Ra4Nb4O11 (P4/mmm, No. 123); DFT (r2SCAN); formation energy from the elements: -2.83 eV atom⁻¹
Fe5Ge2 (R-3m, No. 166); DFT (r2SCAN); formation energy from the elements: -0.02 eV atom⁻¹
Ti2In (P-3m1, No. 164); DFT (r2SCAN); formation energy from the elements: -0.22 eV atom⁻¹
Ti3Nb2Mo (P21/m, No. 11); DFT (r2SCAN); formation energy from the elements: -0.03 eV atom⁻¹
Sn3Se4 (Cmmm, No. 65); r²SCAN+rVV10; formation energy from the elements: -0.40 eV atom⁻¹
Cu3(SeO3)2F2 (C2/m, No. 12); r²SCAN+U+rVV10; formation energy from the elements: -1.05 eV atom⁻¹
ScB3O6 (Ibam); DFT (r2SCAN); formation energy from the elements: -2.85 eV atom⁻¹
Sn2H3CPO3Cl2 (P-1, No. 2); r²SCAN+rVV10; formation energy from the elements: -1.23 eV atom⁻¹
NbMnGe (P-62m); DFT (r2SCAN); formation energy from the elements: -0.44 eV atom⁻¹
TiV2O7 (Pa-3, No. 205); r²SCAN+U; formation energy from the elements: -2.61 eV atom⁻¹
Ag3SbTe3 (Pnma, No. 62); r²SCAN+D4; formation energy from the elements: -0.07 eV atom⁻¹
Sr2Rh (Fm-3m, No. 225); DFT (r2SCAN); formation energy from the elements: -0.12 eV atom⁻¹
BeIn2S4 (I-42m); DFT (r2SCAN); formation energy from the elements: -0.88 eV atom⁻¹
Zr2ZnC (P63/mmc, No. 194); DFT (r2SCAN); formation energy from the elements: -0.58 eV atom⁻¹
Ti2SnO6 (P21/c, No. 14); DFT (r2SCAN); formation energy from the elements: -2.80 eV atom⁻¹
wurtzite-stannite Cu2CdGeS4; DFT (r2SCAN); formation energy from the elements: -0.52 eV atom⁻¹